Calculated properties

compound, symmetry, case, theory, remark, result
amorphous ternary oxide containing indium and zinc in a mole ratio of 1 to 1, -, "O atom (bonded to 3 In; to 3 In and 1 Zn without the defect; 2.95 Å from the defect) at an O vacancy holding two H (charge 0; as two H on metals; the missing O was bonded to 2 In and 1 Zn; nearest metals Zn at 1.9 Å, In at 2.0 Å, In at 2.1 Å, In at 3.1 Å and In at 3.4 Å)", r2SCAN, not checked against measurements; a learned potential made the glass; includes a lasting rearrangement of the glass; with the core hole its sign may differ, initial-state O 1s binding energy relative to the average for oxygen in the defect-free film -0.17 eV; change in the atom's initial-state O 1s binding energy on introducing the defect -0.28 eV
zincblende GeSi, F-43m, substitutional Be impurity at the Ge site (BeGe), HSE06, a further charge may be stable, q_max (stable charge states) 0.00 e; minimum stable charge state -2 e
La₂CCl, R-3m, at the r2SCAN equilibrium geometry, PBEsol + Boltzmann transport with a constant relaxation time, the same calculation in r2SCAN missed its lab check on Hall coefficients for a constant mean free path; so anisotropic that a polycrystal's value can lie far from the mean, "ordinary Hall effect (OHE) coefficient in a weak a-axis magnetic field at 295 K (negative for electrons) -5.32 ×10⁻¹⁰ m³/C; 295 K low-field ordinary Hall coefficient (B along c, electrons negative, holes positive) -4.39 ×10⁻¹⁰ m³/C; low-field ordinary Hall constant at 295 K, averaged over field directions (positive if hole-like) -5.01 ×10⁻¹⁰ m³/C"
"H-transfer step from adsorbed CH₃CCH₂ to the Cu(111) surface, CH₃CCH₂* → CH₂CCH₂* + H*", -, -, r2SCAN+rVV10//rev-vdW-DF2, the same calculation in rev-vdW-DF2 missed its lab check, barrier height from the adsorbed reactant to the transition state 0.95 eV
Si, Fd-3m, "interstitial Mg at the 90° Shockley partial, Burgers vector 1/6⟨112⟩, line along ⟨110⟩, glide plane (111), core structure: glide set, with the double-period reconstruction, one defect per 15.4 Å of line", r2SCAN, this method missed its lab check, "segregation energy to the dislocation with EF at VBM + 0.07 eV, sign chosen so that positive means attraction 0.73 eV; segregation energy to the dislocation with EF at VBM + 0.59 eV, sign chosen so that positive means attraction 1.05 eV"
aqueous [Si(C6H5O3)(OH)3], -, "tetrahedral, singlet, ligand bound by 1 phenolic O; ligand, in any protonation state: maltolate", B3LYP-D4/C-PCM with no outer waters, -, bond length from Si to the ligand's phenolic O 1.663 Å; Si–O distance to the hydroxido ligand 1.634 Å
TaC, Fm-3m, H trapped at a vacancy of C, r2SCAN+rVV10 on rescaled r2SCAN geometries, not checked against measurements, log₁₀(N_vac/N_host) for a trapped H fraction of 0.5 at T = 100 °C -29.5; log₁₀(N_vac/N_host) for a trapped H fraction of 0.5 at T = 400 °C -16.4; log₁₀(N_vac/N_host) for a trapped H fraction of 0.5 at T = 800 °C -10.4
SiClF₃ adsorbed on Ni-terminated δ-Ni₂Si(100) (axes b < a < c), -, -, detailed balance with unit sticking on r2SCAN+rVV10//rev-vdW-DF2, the same calculation in rev-vdW-DF2 missed its lab check on binding energies, log10 of the thermal desorption rate constant k_des in s⁻¹ at 200 °C 9.5; log10 of the thermal desorption rate constant k_des in s⁻¹ at 300 °C 10.6; log10 of the thermal desorption rate constant k_des in s⁻¹ at 400 °C 11.2
gas-phase dissociation CF3CH2⁺ (rearranged) → CF3⁺ + CH2, -, "parent molecule: 2,2,2-trifluoroethyl radical", ωB97M-V//ωB97X-D3(BJ), not checked against measurements, ΔE of dissociation at 0 K 4.69 eV
Mo(NH₂)₂⁺ + NH₂⁻ channel in the electron-impact ion-pair dissociation of gas-phase Mo(NH₂)₃, -, -, B2GP-PLYP-D3(BJ)//ωB97X-D3(BJ), not checked against measurements, thermochemical threshold Eth(0 K) 9.76 eV
Ti⁻ formation from gaseous Ti(SH) by electron attachment with loss of neutral SH, -, -, CCSD(T)//ωB97X-D3(BJ), not checked against measurements, thermochemical threshold Eth(0 K) 3.09 eV
"Si(001)-(2×1)-H surface, one C atom located just below the surface reaction site", -, "reaction H* + H* → H2(g) (recombinative desorption) at neighbouring atoms of two dimers in one row (Si-H and Si-H), surface cell area 2.36 nm²", RPBE//r2SCAN+rVV10, r2SCAN+rVV10 missed its lab check on barriers, E_act 2.51 eV; ΔE‡_rev (adsorbed products) 0.37 eV